Relaxed structures from a DFT study of Nb on Si's site at the C core of the Frank partial of vacancy type in SiC (P63mc)

They can include metastable forms and reference structures, such as a clean host or a free molecule. Learned potentials proposed many of the starting structures, and made any amorphous part.

The defect in the dipole's cell (C360NbSi359, net moment 1 μB), relaxed in r2SCAN:
720
Lattice="15.9459 -19.0004 0.0069 16.0182 19.0004 0.1043 0 0 12.3107" pbc="T T T"
C 15.937 -9.074 0.031
Si 19.474 -8.432 0.048
Si 10.673 -5.587 0.028
C 21.253 -8.994 0.051
C 14.201 -6.49 0.053
C 19.483 -6.545 0.072
Si 15.986 -5.93 0.07
Si 21.238 -5.865 0.075
C 16.037 -4.06 0.107
C 21.255 -3.999 0.095
C 10.74 -3.724 0.092
Si 17.799 -3.438 0.112
Si 12.568 -3.343 0.114
C 8.987 2.86 0.112
Si 21.248 3.989 0.148
C 10.687 5.602 0.114
Si 7.113 5.751 0.064
C 21.274 5.849 0.108
C 16.01 5.929 0.124
Si 12.457 6.373 0.118
Si 17.77 6.57 0.117
C 7.125 7.657 0.063
C 12.467 8.252 0.097
C 17.767 8.462 0.093
Si 10.659 8.68 0.086
Si 15.991 9.078 0.092
C 10.663 10.562 0.065
C 17.876 -1.565 0.152
C 12.698 -1.516 0.189
Si 10.987 -0.877 0.239
Si 16.136 -0.936 0.162
Si 21.36 -0.914 0.152
C 16.129 0.929 0.195
Si 14.393 1.548 0.209
Si 19.541 1.55 0.224
C 14.294 3.408 0.162
C 19.492 3.421 0.157
Si 10.733 3.743 0.151
Si 16.032 4.055 0.154
C 11.044 0.912 0.292
C 21.277 0.915 0.305
Si 9.223 1.017 0.386
Si 6.336 0.233 1.217
C 4.482 -0.355 1.343
C 25.257 0.46 1.345
C 8.005 -3.326 1.43
C 2.623 -2.9 1.447
Si 4.453 -2.306 1.42
Si 0.781 0.327 1.424
C 16.776 -16.75 1.467
C 18.612 -14.195 1.517
C 13.23 -14.038 1.499
Si 15.028 -13.487 1.511
Si 20.4 -13.51 1.544
C 15.041 -11.57 1.542
C 9.73 -11.103 1.52
Si 13.286 -10.824 1.536
C 7.944 -8.398 1.508
Si 11.519 -8.154 1.543
C 6.169 -5.677 1.478
Si 7.977 -5.235 1.469
Si 24.229 -1.105 1.54
C 30.886 -0.305 1.537
Si 27.183 0.531 1.478
C 6.342 2.291 1.471
Si 2.656 2.883 1.466
C 20.398 -11.582 1.572
Si 18.606 -10.992 1.56
C 18.599 -9.094 1.58
C 13.27 -8.933 1.557
C 23.925 -8.747 1.6
Si 16.831 -8.456 1.577
Si 22.119 -8.304 1.595
C 16.848 -6.567 1.605
C 22.119 -6.436 1.61
C 11.53 -6.274 1.565
Si 18.613 -5.936 1.615
Si 13.348 -5.836 1.596
Si 23.866 -5.711 1.601
C 18.651 -4.064 1.643
C 13.413 -3.987 1.646
C 23.845 -3.891 1.598
Si 20.4 -3.404 1.643
Si 9.826 -3.019 1.62
Si 25.497 -2.977 1.593
C 29.105 -2.934 1.568
C 27.363 2.52 1.562
Si 29.184 3.026 1.574
Si 8.036 3.306 1.625
Si 23.876 3.798 1.578
C 8.026 5.218 1.613
C 23.931 5.644 1.589
Si 25.752 6.001 1.602
Si 9.775 6.095 1.644
Si 20.414 6.507 1.645
C 9.796 7.98 1.627
Si 7.981 8.375 1.603
C 15.122 8.421 1.635
C 20.416 8.389 1.623
Si 23.992 8.716 1.612
Si 13.329 8.94 1.631
Si 18.655 9.077 1.627
C 13.319 10.84 1.608
C 18.641 10.976 1.608
Si 11.51 11.297 1.602
Si 22.203 11.411 1.604
Si 16.857 11.633 1.605
C 11.495 13.213 1.589
C 16.84 13.556 1.584
Si 13.215 14.087 1.582
Si 18.638 14.175 1.578
Si 14.965 16.755 1.557
Si 15.193 -3.42 1.654
C 15.282 -1.555 1.7
C 20.493 -1.544 1.685
Si 13.555 -0.918 1.726
Si 18.734 -0.937 1.695
Si 16.961 1.561 1.733
C 11.679 3.318 1.702
C 16.896 3.437 1.696
C 22.091 3.358 1.691
Si 13.41 3.987 1.696
Si 18.641 4.055 1.692
C 13.371 5.839 1.662
C 18.64 5.93 1.659
Si 15.125 6.535 1.659
C 9.954 -1.185 1.805
C 13.57 0.924 1.757
C 18.698 0.927 1.753
Si 11.829 1.503 1.806
Si 22.167 1.513 1.883
C 8.764 -0.072 2.034
C 7.281 -0.56 2.592
Si 24.477 1.274 2.832
Si 7.181 -2.512 2.905
Si 3.557 0.309 2.915
C 14.036 -16.691 3.003
Si 15.867 -16.095 3.011
C 15.909 -14.17 3.045
Si 12.38 -13.298 3.044
Si 8.849 -7.856 3.044
C 8.838 -5.955 3.025
Si 5.315 -4.948 3.01
C 5.345 -3.001 2.97
C 1.711 -0.322 2.953
C 28.055 -0.27 3.04
C 3.579 2.242 2.995
Si 5.397 2.915 3.019
Si 17.707 -13.551 3.058
C 17.715 -11.633 3.091
C 12.383 -11.386 3.071
Si 15.941 -10.968 3.086
Si 21.263 -10.879 3.118
Si 10.636 -10.573 3.062
C 15.938 -9.074 3.109
C 21.253 -8.993 3.128
C 10.602 -8.683 3.073
Si 14.182 -8.368 3.102
Si 19.474 -8.432 3.126
Si 24.799 -8.041 3.14
C 14.204 -6.491 3.131
C 24.8 -6.17 3.139
Si 15.988 -5.93 3.148
Si 10.668 -5.578 3.1
Si 26.521 -5.269 3.135
Si 22.993 -3.317 3.137
C 26.491 -3.339 3.129
Si 28.154 -2.334 3.101
C 23.157 -1.421 3.111
Si 29.954 0.356 3.072
C 24.696 3.092 3.095
Si 26.541 3.324 3.111
C 5.377 4.878 3.073
C 26.6 5.245 3.136
Si 7.114 5.749 3.139
Si 23.072 6.326 3.14
C 7.125 7.656 3.139
C 23.074 8.199 3.148
C 10.663 10.562 3.142
C 21.304 10.846 3.146
C 15.974 10.981 3.148
Si 14.174 11.552 3.143
Si 19.538 11.587 3.143
C 14.146 13.494 3.123
C 19.529 13.508 3.121
Si 15.927 14.188 3.119
C 15.899 16.118 3.097
Si 17.723 16.752 3.086
C 19.483 -6.545 3.15
Si 21.238 -5.865 3.153
C 16.041 -4.06 3.184
C 21.255 -3.999 3.173
C 10.717 -3.713 3.152
Si 17.802 -3.438 3.189
Si 12.558 -3.34 3.185
C 17.877 -1.565 3.23
Si 16.137 -0.936 3.24
Si 21.36 -0.914 3.23
C 8.987 2.863 3.191
C 14.294 3.408 3.24
C 19.492 3.42 3.235
Si 10.733 3.743 3.229
Si 21.248 3.989 3.226
Si 16.032 4.055 3.231
C 10.687 5.602 3.192
C 21.274 5.849 3.185
C 16.01 5.929 3.202
Si 12.457 6.373 3.196
Si 17.77 6.571 3.194
C 12.467 8.252 3.174
C 17.768 8.463 3.17
Si 10.659 8.68 3.163
Si 21.321 8.955 3.158
Si 15.991 9.078 3.169
C 12.695 -1.513 3.266
Si 10.983 -0.874 3.316
C 16.128 0.929 3.272
Si 14.392 1.549 3.285
Si 19.541 1.55 3.301
C 11.043 0.915 3.37
C 21.277 0.915 3.383
Si 9.222 1.022 3.466
Si 6.347 0.237 4.292
C 4.485 -0.353 4.42
C 25.257 0.46 4.423
C 16.775 -16.75 4.543
Si 7.975 -5.228 4.544
C 8.002 -3.316 4.479
C 2.623 -2.899 4.523
Si 4.452 -2.304 4.496
Si 0.78 0.327 4.5
C 6.341 2.298 4.548
Si 2.655 2.885 4.54
C 18.612 -14.194 4.592
C 13.231 -14.038 4.577
Si 15.028 -13.487 4.589
Si 20.398 -13.504 4.615
C 15.041 -11.569 4.619
C 20.397 -11.578 4.646
C 9.73 -11.102 4.597
Si 18.605 -10.991 4.636
Si 13.286 -10.824 4.614
C 13.269 -8.933 4.633
C 7.945 -8.394 4.58
Si 11.518 -8.152 4.618
C 11.529 -6.271 4.635
C 6.168 -5.674 4.557
C 29.106 -2.934 4.644
Si 24.229 -1.105 4.617
C 30.886 -0.305 4.613
Si 27.183 0.531 4.556
C 27.363 2.52 4.64
Si 14.966 16.755 4.632
C 18.599 -9.093 4.658
C 23.925 -8.746 4.677
Si 16.831 -8.456 4.655
Si 22.119 -8.304 4.672
C 16.848 -6.567 4.683
C 22.119 -6.436 4.688
Si 18.613 -5.936 4.693
Si 13.348 -5.835 4.67
Si 23.866 -5.711 4.678
C 18.651 -4.064 4.722
C 13.413 -3.986 4.715
C 23.845 -3.891 4.676
Si 15.193 -3.419 4.727
Si 20.4 -3.404 4.721
Si 9.823 -3.014 4.69
Si 25.497 -2.977 4.67
Si 29.184 3.026 4.652
Si 8.035 3.313 4.702
Si 23.876 3.798 4.655
C 8.025 5.222 4.69
C 23.931 5.644 4.667
C 13.371 5.839 4.74
C 18.64 5.93 4.737
Si 25.752 6.001 4.679
Si 9.775 6.097 4.721
Si 15.125 6.535 4.736
Si 20.414 6.507 4.722
C 9.796 7.981 4.704
Si 7.981 8.376 4.68
C 15.123 8.422 4.713
C 20.416 8.39 4.7
Si 23.993 8.719 4.687
Si 13.329 8.94 4.709
Si 18.654 9.077 4.704
C 13.319 10.84 4.685
C 18.641 10.976 4.686
Si 11.51 11.297 4.679
Si 22.203 11.414 4.682
Si 16.858 11.634 4.683
C 11.495 13.213 4.667
C 16.84 13.556 4.662
Si 13.216 14.087 4.659
Si 18.638 14.175 4.656
C 15.281 -1.555 4.777
C 20.493 -1.544 4.762
Si 13.553 -0.917 4.803
Si 18.735 -0.938 4.773
C 13.572 0.924 4.833
C 18.698 0.927 4.83
Si 16.96 1.561 4.81
C 11.68 3.318 4.781
C 16.896 3.438 4.774
C 22.091 3.358 4.769
Si 13.411 3.988 4.774
Si 18.641 4.055 4.769
C 9.949 -1.181 4.885
Si 11.833 1.502 4.883
Si 22.167 1.513 4.961
C 8.764 -0.061 5.115
C 7.28 -0.547 5.68
Si 24.477 1.274 5.91
C 5.342 -3.002 6.047
Si 7.175 -2.513 5.969
C 1.708 -0.32 6.028
Si 3.551 0.314 5.988
C 14.037 -16.691 6.081
Si 15.868 -16.096 6.089
C 15.91 -14.171 6.122
Si 17.708 -13.551 6.136
Si 12.38 -13.299 6.121
C 12.384 -11.386 6.148
Si 10.638 -10.573 6.139
C 10.605 -8.684 6.149
Si 8.852 -7.861 6.117
C 8.845 -5.969 6.091
Si 5.315 -4.948 6.089
C 28.056 -0.27 6.117
Si 29.956 0.356 6.15
C 3.576 2.249 6.068
Si 5.385 2.946 6.083
C 5.371 4.896 6.144
C 17.716 -11.633 6.168
Si 15.942 -10.968 6.164
Si 21.262 -10.88 6.195
C 15.937 -9.073 6.186
C 21.252 -8.993 6.206
Si 14.181 -8.367 6.18
Si 19.474 -8.432 6.204
Si 24.799 -8.041 6.217
C 14.202 -6.49 6.207
C 19.483 -6.545 6.228
C 24.8 -6.17 6.216
Si 15.986 -5.93 6.225
Si 21.238 -5.865 6.231
Si 10.671 -5.58 6.172
Si 26.521 -5.269 6.212
C 10.738 -3.715 6.212
Si 22.993 -3.317 6.215
C 26.492 -3.339 6.206
Si 28.156 -2.334 6.178
C 23.157 -1.421 6.189
C 24.696 3.092 6.173
Si 26.542 3.324 6.189
C 26.6 5.246 6.213
Si 7.113 5.755 6.214
Si 23.073 6.327 6.218
C 7.125 7.659 6.216
C 23.075 8.201 6.225
C 17.767 8.463 6.247
Si 10.659 8.681 6.241
Si 21.32 8.954 6.235
Si 15.991 9.078 6.247
C 10.663 10.562 6.22
C 21.304 10.845 6.222
C 15.974 10.981 6.225
Si 14.174 11.552 6.22
Si 19.538 11.587 6.221
C 14.146 13.493 6.201
C 19.529 13.508 6.2
Si 15.927 14.188 6.196
C 15.896 16.118 6.173
Si 17.718 16.754 6.161
C 16.037 -4.06 6.262
C 21.255 -3.999 6.251
Si 17.8 -3.438 6.267
Si 12.567 -3.34 6.256
C 17.877 -1.565 6.307
C 12.692 -1.513 6.344
Si 16.136 -0.936 6.318
Si 21.36 -0.914 6.308
C 16.128 0.929 6.35
C 8.99 2.875 6.266
C 14.294 3.408 6.318
C 19.492 3.421 6.313
Si 10.735 3.748 6.306
Si 21.248 3.989 6.303
Si 16.032 4.055 6.309
C 10.688 5.605 6.269
C 21.274 5.849 6.263
C 16.01 5.929 6.279
Si 12.458 6.374 6.274
Si 17.77 6.57 6.272
C 12.468 8.252 6.252
Si 10.977 -0.877 6.395
C 11.052 0.912 6.448
Si 14.392 1.548 6.363
Si 19.54 1.55 6.379
C 21.277 0.915 6.461
Si 9.238 1.042 6.536
Si 6.309 0.333 7.338
C 8.051 -3.378 7.482
C 4.477 -0.341 7.493
C 25.257 0.46 7.501
C 16.777 -16.75 7.622
C 6.166 -5.68 7.633
Si 7.977 -5.249 7.607
C 2.613 -2.896 7.596
Si 4.442 -2.303 7.571
Si 0.782 0.327 7.579
Si 27.183 0.531 7.634
C 6.321 2.349 7.603
Si 2.657 2.885 7.619
C 18.613 -14.194 7.671
C 13.231 -14.038 7.655
Si 15.029 -13.487 7.666
Si 20.399 -13.506 7.696
C 15.042 -11.569 7.697
C 20.399 -11.58 7.726
C 9.73 -11.102 7.674
Si 18.605 -10.992 7.715
Si 13.286 -10.824 7.691
C 18.599 -9.093 7.736
C 13.269 -8.933 7.711
Si 16.831 -8.456 7.733
C 7.947 -8.393 7.657
Si 11.517 -8.152 7.695
C 11.527 -6.271 7.713
Si 13.345 -5.835 7.748
Si 25.497 -2.977 7.748
C 29.107 -2.934 7.722
Si 24.229 -1.104 7.695
C 30.887 -0.305 7.692
C 27.363 2.52 7.717
Si 29.184 3.026 7.729
Si 23.876 3.799 7.733
C 23.931 5.645 7.744
C 11.495 13.213 7.744
C 16.839 13.556 7.739
Si 13.216 14.087 7.736
Si 18.637 14.176 7.735
Si 14.967 16.755 7.71
C 23.925 -8.746 7.755
Si 22.119 -8.304 7.75
C 16.847 -6.567 7.761
C 22.119 -6.436 7.766
Si 18.613 -5.936 7.77
Si 23.866 -5.711 7.756
C 18.65 -4.064 7.799
C 13.408 -3.986 7.795
C 23.845 -3.891 7.754
Si 15.19 -3.419 7.806
Si 20.399 -3.404 7.798
Si 9.844 -3.035 7.752
C 20.493 -1.544 7.84
Si 8.032 3.321 7.775
C 22.091 3.358 7.846
Si 18.641 4.055 7.847
C 8.025 5.227 7.767
C 13.371 5.839 7.818
C 18.64 5.93 7.814
Si 25.753 6.001 7.757
Si 9.775 6.099 7.799
Si 15.125 6.535 7.814
Si 20.414 6.507 7.799
C 9.796 7.982 7.782
Si 7.981 8.376 7.758
C 15.123 8.422 7.79
C 20.416 8.389 7.778
Si 23.993 8.719 7.765
Si 13.329 8.94 7.786
Si 18.654 9.076 7.781
C 13.319 10.84 7.763
C 18.64 10.974 7.763
Si 11.51 11.298 7.757
Si 22.202 11.41 7.759
Si 16.857 11.634 7.76
C 15.281 -1.555 7.854
Si 13.554 -0.917 7.88
Si 18.734 -0.938 7.85
C 13.572 0.925 7.912
C 18.698 0.927 7.908
Si 16.96 1.561 7.888
C 11.678 3.319 7.859
C 16.896 3.437 7.852
Si 13.41 3.988 7.852
C 9.928 -1.185 7.971
Si 11.832 1.504 7.964
Si 22.167 1.514 8.038
C 8.773 0.015 8.166
C 7.265 -0.269 8.75
Si 24.477 1.274 8.987
C 5.257 -3.02 9.133
Nb 7.263 -2.354 9.129
C 1.711 -0.32 9.109
Si 3.556 0.316 9.071
C 14.037 -16.691 9.159
Si 15.869 -16.096 9.167
C 15.911 -14.171 9.2
Si 17.709 -13.552 9.215
Si 12.38 -13.299 9.199
C 17.716 -11.633 9.247
C 12.384 -11.386 9.226
Si 15.942 -10.968 9.241
Si 10.638 -10.573 9.216
C 10.605 -8.684 9.228
Si 8.852 -7.86 9.197
C 8.841 -5.966 9.175
Si 5.311 -4.952 9.161
C 28.056 -0.27 9.195
Si 29.956 0.356 9.228
C 3.579 2.248 9.15
Si 5.391 2.935 9.172
C 5.376 4.888 9.23
Si 17.719 16.754 9.243
Si 21.263 -10.88 9.275
C 15.937 -9.074 9.264
C 21.253 -8.993 9.284
Si 14.181 -8.368 9.257
Si 19.474 -8.432 9.281
Si 24.799 -8.041 9.295
C 14.201 -6.49 9.285
C 19.483 -6.545 9.306
C 24.8 -6.17 9.294
Si 15.986 -5.93 9.303
Si 21.237 -5.865 9.308
Si 10.668 -5.582 9.253
Si 26.521 -5.269 9.29
C 16.037 -4.06 9.339
C 21.255 -3.999 9.329
C 10.723 -3.718 9.306
Si 17.799 -3.438 9.345
Si 12.56 -3.341 9.339
Si 22.993 -3.317 9.292
C 26.492 -3.339 9.284
Si 28.156 -2.334 9.256
C 23.157 -1.421 9.266
C 8.981 2.874 9.347
C 24.696 3.092 9.25
Si 26.542 3.324 9.267
C 26.6 5.246 9.291
C 10.687 5.605 9.347
Si 7.114 5.753 9.295
C 21.274 5.849 9.34
Si 23.073 6.327 9.295
Si 17.77 6.57 9.349
C 7.125 7.659 9.295
C 23.076 8.201 9.302
C 12.468 8.252 9.329
C 17.768 8.463 9.325
Si 10.659 8.681 9.319
Si 21.32 8.953 9.312
Si 15.991 9.078 9.325
C 10.663 10.562 9.298
C 21.303 10.842 9.3
C 15.974 10.981 9.303
Si 14.174 11.552 9.298
Si 19.535 11.583 9.299
C 14.146 13.493 9.279
C 19.523 13.5 9.279
Si 15.927 14.188 9.275
C 15.897 16.118 9.253
C 17.876 -1.565 9.385
C 12.693 -1.514 9.419
Si 16.136 -0.936 9.395
Si 21.36 -0.914 9.385
C 16.128 0.929 9.428
Si 14.392 1.548 9.441
C 14.294 3.408 9.396
C 19.492 3.421 9.39
Si 10.732 3.747 9.384
Si 21.248 3.989 9.381
Si 16.032 4.055 9.387
C 16.01 5.929 9.357
Si 12.457 6.374 9.351
Si 10.981 -0.875 9.473
C 11.05 0.915 9.53
C 21.277 0.915 9.538
Si 19.54 1.55 9.457
Si 9.231 1.042 9.624
Si 6.347 0.306 10.448
C 4.489 -0.338 10.578
C 25.257 0.46 10.579
C 16.777 -16.75 10.7
C 18.613 -14.195 10.75
C 13.231 -14.038 10.732
Si 15.029 -13.487 10.744
C 7.948 -8.393 10.738
C 6.168 -5.683 10.71
Si 7.99 -5.279 10.721
C 2.604 -2.896 10.691
Si 4.431 -2.298 10.662
Si 0.782 0.326 10.658
Si 27.183 0.531 10.711
C 6.334 2.318 10.715
Si 2.657 2.884 10.699
Si 20.4 -13.508 10.778
C 15.042 -11.57 10.775
C 20.399 -11.581 10.805
C 9.731 -11.102 10.752
Si 18.606 -10.992 10.793
Si 13.286 -10.824 10.769
C 18.599 -9.094 10.814
C 13.269 -8.933 10.789
C 23.925 -8.747 10.833
Si 16.831 -8.456 10.81
Si 22.119 -8.304 10.828
Si 11.517 -8.154 10.774
C 16.847 -6.567 10.838
C 22.119 -6.437 10.844
C 11.527 -6.272 10.794
Si 18.613 -5.936 10.848
Si 13.345 -5.835 10.827
Si 23.866 -5.711 10.834
C 23.845 -3.891 10.831
C 8.074 -3.424 10.767
Si 25.497 -2.978 10.826
C 29.106 -2.934 10.8
Si 24.229 -1.105 10.773
C 30.887 -0.305 10.77
C 27.363 2.52 10.795
Si 29.184 3.026 10.807
Si 23.876 3.799 10.811
C 8.025 5.224 10.848
C 23.931 5.645 10.822
Si 25.753 6.001 10.834
Si 7.981 8.376 10.837
Si 23.994 8.719 10.843
C 13.319 10.84 10.841
C 18.64 10.974 10.842
Si 11.51 11.297 10.835
Si 22.2 11.409 10.837
Si 16.857 11.633 10.838
C 11.495 13.213 10.822
C 16.838 13.556 10.818
Si 13.216 14.087 10.814
Si 18.635 14.176 10.812
Si 14.966 16.755 10.789
C 18.65 -4.064 10.877
C 13.407 -3.986 10.875
Si 15.19 -3.42 10.885
Si 20.399 -3.404 10.876
Si 9.857 -3.041 10.879
C 15.281 -1.555 10.932
C 20.493 -1.544 10.918
Si 18.734 -0.938 10.928
Si 8.033 3.318 10.862
C 11.679 3.319 10.936
C 16.896 3.437 10.929
C 22.091 3.358 10.924
Si 13.41 3.988 10.929
Si 18.641 4.055 10.925
C 13.371 5.839 10.895
C 18.64 5.93 10.892
Si 9.775 6.098 10.878
Si 15.125 6.535 10.892
Si 20.414 6.507 10.877
C 9.796 7.981 10.86
C 15.123 8.422 10.868
C 20.416 8.389 10.856
Si 13.329 8.94 10.864
Si 18.654 9.076 10.86
C 9.96 -1.197 11.037
Si 13.553 -0.918 10.958
C 13.573 0.924 10.991
C 18.698 0.927 10.986
Si 11.834 1.504 11.041
Si 16.961 1.561 10.966
Si 22.167 1.514 11.116
C 8.777 -0.083 11.262
C 7.301 -0.584 11.776
Si 3.557 0.313 12.148
Si 24.477 1.274 12.065
C 14.037 -16.691 12.236
Si 15.868 -16.096 12.245
Si 5.315 -4.951 12.24
C 5.348 -3.002 12.205
Si 7.192 -2.531 12.16
C 1.71 -0.321 12.188
C 3.578 2.245 12.231
C 15.91 -14.171 12.278
Si 17.709 -13.552 12.293
Si 12.38 -13.299 12.276
C 17.716 -11.634 12.324
C 12.384 -11.387 12.304
Si 15.942 -10.968 12.319
Si 10.638 -10.575 12.295
C 10.606 -8.688 12.308
Si 14.181 -8.368 12.335
Si 8.854 -7.87 12.284
C 8.849 -5.984 12.273
Si 28.155 -2.334 12.334
C 23.157 -1.421 12.344
C 28.056 -0.27 12.273
Si 29.956 0.356 12.306
Si 5.392 2.926 12.258
C 24.696 3.092 12.328
Si 26.542 3.324 12.344
C 5.376 4.883 12.311
C 15.893 16.118 12.334
Si 17.713 16.753 12.324
Si 21.263 -10.881 12.353
Si 24.799 -8.041 12.373
C 24.8 -6.17 12.372
Si 26.521 -5.269 12.368
Si 22.993 -3.317 12.369
C 26.492 -3.339 12.362
C 26.6 5.246 12.369
Si 23.073 6.327 12.373
C 23.076 8.201 12.381
Si 21.321 8.954 12.391
C 21.303 10.843 12.379
C 15.973 10.981 12.381
Si 14.174 11.552 12.376
Si 19.538 11.586 12.376
C 14.145 13.493 12.357
C 19.529 13.508 12.354
Si 15.925 14.189 12.353
